DFT results

r2SCAN meta-GGA run on CsTlGe2F6 [C2/c] finished: field gradient Vzz (Ge) = -18.5 ×10²¹ V/m², field gradient's asymmetry (Ge) = 0.12, quadrupole coupling size (Ge) = 87.7 MHz, highest NQR line (Ge) = 14.6 MHz